r2SCAN with hybrid band edges run on interface between a-La0.7P0.3O1.8 and 4H-SiC (remark: a learned potential made the glass; this method failed a lab check: barrier for electrons) finished: conduction band offset of La0.7P0.3O1.8 with respect to 4H-SiC = 1.54 eV
r2SCAN+rVV10 with HSE06 band edges run on rhombohedral BaTiF6(11-20)/hexagonal BeO(11-20) heterojunction finished: valence band offset of BaTiF6 with respect to BeO = -2.90 eV, conduction band offset of BaTiF6 with respect to BeO = -5.85 eV
r2SCAN+rVV10 with HSE06 band edges run on cubic ZnSe(110)/rhombohedral Bi2Te3(0001) heterojunction finished: valence band offset of ZnSe with respect to Bi2Te3 = -0.664 eV, conduction band offset of ZnSe with respect to Bi2Te3 = 1.42 eV
r2SCAN+rVV10 run on rhombohedral KLuS2(10-14) on a cubic BaF2(111) substrate finished: ideal work of separation = 0.729 J m-2, shortest interatomic distance across the interface = 2.09 angstrom, dipole potential step across the interface = 0.852 eV
r2SCAN+rVV10 run on orthorhombic LaYO3(001) on an orthorhombic BaPdS2(110) substrate finished: ideal work of separation = 0.992 J m-2, shortest interatomic distance across the interface = 2.47 angstrom, dipole potential step across the interface = 0.488 eV
r2SCAN+rVV10 with HSE06 band edges run on tetragonal Sr2TiO4(001)/tetragonal LaOF(001) heterojunction, coincidence cell 3 finished: valence band offset of Sr2TiO4 with respect to LaOF = 1.25 eV, conduction band offset of Sr2TiO4 with respect to LaOF = -1.61 eV
r2SCAN+rVV10 run on fcc Au(110) on a cubic TlBr(110) substrate (remark: this method failed a lab check: work of separation) finished: ideal work of separation = 0.862 J m-2
r2SCAN+rVV10 with HSE06 band edges run on cubic TiN(100)/hexagonal BN(0001) (remark: this method failed a lab check: a barrier's change between two metals on one substrate) finished: electron injection barrier = 1.40 eV, hole injection barrier = 4.12 eV
derived from HSE06 and from an estimate of the branch point (r2SCAN) run on strontium gallium oxide Sr3Ga2O6 (No. 139) finished: shifted CNL position E_CNL − EC = -0.099 eV
r2SCAN+rVV10 run on cubic LaSn3(110) on a hexagonal Ru(10-11) substrate finished: ideal work of separation = 3.25 J m-2, shortest interatomic distance across the interface = 2.61 angstrom, contact potential difference Φ(LaSn3) − Φ(Ru) = -0.721 eV
r2SCAN+rVV10 with HSE06 band edges run on hexagonal AlN(0001)A/trigonal HfS2(0001) heterojunction finished: valence band offset of AlN with respect to HfS2 = -2.63 eV, conduction band offset of AlN with respect to HfS2 = 1.17 eV
r2SCAN+rVV10 run on P63/mcm Ti5Si3(10-10) on Im-3m Ra(110) finished: ideal work of separation = 1.73 J m-2, shortest interatomic distance across the interface = 3.38 angstrom, contact potential difference Φ(Ti5Si3) − Φ(Ra) = 1.28 eV
r2SCAN+rVV10 run on monolayer MoS2 stacked on monolayer WSSe finished: interfacial binding energy (Eb) = 18.0 meV/Å², interface spacing = 3.49 angstrom, interlayer dipole step = 0.0776 eV
r2SCAN+rVV10 with HSE06 band edges run on I-42d CuInS2(110) on F-43m SiGe(110) finished: valence band offset of CuInS2 with respect to SiGe = -0.930 eV, conduction band offset of CuInS2 with respect to SiGe = -0.750 eV
r2SCAN+rVV10 with HSE06 band edges run on Pm-3m LaB6(111) on R-3m Ba3As2O8(0001) (remark: this method failed a lab check: a barrier's change between two metals on one substrate) finished: electron injection barrier = 2.46 eV, hole injection barrier = 3.81 eV
r2SCAN with HSE06 band edges run on La/GaP(001) stack (remark: this method failed a lab check: a barrier's change between two contacts on one III–V crystal; this method failed a lab check: a barrier's change between two nitrides or other such compounds on Si or Ge) finished: electron injection barrier = 0.766 eV, hole injection barrier = 1.47 eV
r2SCAN+rVV10 with HSE06 band edges run on trigonal CaMg2Sb2(0001)/orthorhombic BaB2Se6(001) heterojunction finished: valence band offset of CaMg2Sb2 with respect to BaB2Se6 = 1.65 eV, conduction band offset of CaMg2Sb2 with respect to BaB2Se6 = 0.237 eV
r2SCAN+rVV10 run on Fm-3m Al(111) on P21/c As2Se3(010) finished: shortest interatomic distance across the interface = 2.54 angstrom, dipole potential step across the interface = -0.430 eV
r2SCAN+rVV10 run on monoclinic HfTe3(001) on a rhombohedral Al2O3(0001) substrate (remark: this method failed a lab check: work of separation) finished: ideal work of separation = 0.465 J m-2
r2SCAN+rVV10 with HSE06 band edges run on P2/c InTaO4(010) on Pmc21 AlGaN2(010) [wurtzite (10-10)] finished: valence band offset of InTaO4 with respect to AlGaN2 = -1.66 eV, conduction band offset of InTaO4 with respect to AlGaN2 = -0.691 eV
r2SCAN+rVV10 with HSE06 band edges run on orthorhombic Al4CO4(010)/tetragonal Cu2CdGeSe4(001) heterojunction finished: valence band offset of Al4CO4 with respect to Cu2CdGeSe4 = -3.43 eV, conduction band offset of Al4CO4 with respect to Cu2CdGeSe4 = 0.951 eV
r2SCAN+rVV10 run on Fm-3m Pd(111) on P63/mmc Na3P(10-10), fit 3 (remark: this method failed a lab check: work of separation) finished: ideal work of separation = 1.75 J m-2
r2SCAN+rVV10 run on orthorhombic YF3(010) on an orthorhombic GeSe(001) substrate finished: ideal work of separation = 0.242 J m-2, shortest interatomic distance across the interface = 2.79 angstrom, dipole potential step across the interface = 0.364 eV
r2SCAN+rVV10 with HSE06 band edges run on P63mc GaN(11-20) on Pbca HfO2(011) finished: valence band offset of GaN with respect to HfO2 = 1.68 eV, conduction band offset of GaN with respect to HfO2 = -1.13 eV; vs experimental value: the interface of GaN with HfO2: valence band offset 0.3 eV (in size); the interface of HfO2 with GaN: conduction band offset 0.5 eV (in size)